Simulation summary

KFeCl3 (space group Pnma), +1.5% biaxial strain in the (010) plane; PBEsol; net spin moment 0.80 Bohr magnetons per atom
TiSiC2 (space group P3m1, no. 156), P3m1 ordering, 25% unlike pairs; PBE; formation energy per atom -0.17 eV atom⁻¹
NbPtNi2Si4 (space group Pm, no. 6); revTPSS (remark: doubtful: it includes the strain energy of another functional's geometry); formation energy per atom -0.45 eV atom⁻¹
KMgSb (space group P4/nmm); LDA (remark: without LO-TO splitting); highest-frequency Γ mode without LO–TO splitting 272 cm^-1
sulfur (space group P3_121, no. 152); HSE06; calculated minimum direct band gap 3.687 eV
Cd2SeTe (space group P3m1, no. 156), (11-20) plane strained biaxially by -1.5%; Stillinger-Weber (force field); strain energy 3.887 meV atom⁻¹; average in-plane normal stress (+ tensile, − compressive) -1.363 GPa
GaSe, sheet; PBE; VBM depth below vacuum 5.83 eV
SiGe (space group P63/mmc); r²SCAN; average DOS within approximately ±0.2 eV of the Fermi level 0.341 states/eV per atom; mean Fermi velocity ⟨v_F⟩ 11.58 10⁵ m/s; Hill shear modulus 33.18 GPa; Young's modulus (Voigt–Reuss–Hill average) 87.58 GPa; total energy with respect to the Cm structure 463.0 meV atom⁻¹; Voigt-Reuss-Hill Poisson ratio ν_VRH 0.320
SmPtNiSi2 (space group I4mm); MACE-MPA-0 (machine-learned potential); formation energy per atom -0.87 eV atom⁻¹
Zn2SSe (space group P3m1, no. 156); LDA; average volume per atom 20.2 Å^3/atom
CdI2-type platinum diselenide; LDA; average DOS within approximately ±0.2 eV of the Fermi level 0.248 states/eV per atom
SrClI (space group F-43m); MACE-MPA-0 (machine-learned potential); formation energy per atom -2.14 eV atom⁻¹
hexagonal WO3 (space group P6/mmm); PET-OMAD-S (machine-learned potential); stiffness matrix element C44 56.89 GPa
Sc2PCl2I, 2D slab, strained +3% along both in-plane axes; HSEsol; calculated minimum direct band gap 2.189 eV
ZrHfO4 (space group Pmc2_1, no. 26); PBE; ρ 7.690 g/cm^3; mean nearest-neighbour (NN) spacing 2.096 Å; unit cell dimension a 3.445 Å; cell parameter along the b axis 5.431 Å; cell length c 7.703 Å; ⟨d_NN⟩ (Hf site, 7-fold coordination) 2.154 Å
Zr2TiSiO8 (space group Cmm2, no. 35); PBE; softest optical mode frequency at q = 0 (negative if unstable) -75.12 cm^-1; mean electronic dielectric constant ε_∞ 5.464; n_avg (long-wavelength limit, mean over directions) 2.337
Pb7S6Se (space group C2/m), +2% uniaxial strain along [001], other dimensions held; PBE (remark: doubtful); CBM effective mass 0.16 m₀
TaNbN2 (space group P3m1, no. 156), at 10 GPa; r²SCAN; relative change in volume ΔV/V_0 -3.807 %
AlBN2 (space group Pmm2, no. 25), at 4 GPa; rev-vdW-DF2; CBM effective mass 0.45 m₀
WS2, sheet, +4.5% uniaxial strain along a shortest lattice vector; Stillinger-Weber (force field); softest optical mode frequency at q = 0 (negative if unstable) 273.1 cm^-1
CdGe2Cl6 (space group P-3m1, no. 164); LDA; calculated minimum direct band gap 2.575 eV
Pb2SnSe2Te (space group Immm); r²SCAN; formation energy per atom -0.52 eV atom⁻¹
Ru4PdNi3Si4 (space group Pm, no. 6), uniaxially strained by -1% along [010]; r²SCAN; longest Ru–X distance (X = first-shell neighbor) 2.952 Å; mean ε_trans 0.406 %
WMo3SeTe7 (space group Pm, no. 6), uniaxially strained by +0.5% along [100]; PBEsol; average DOS within approximately ±0.4 eV of the Fermi level 0.357 states/eV per atom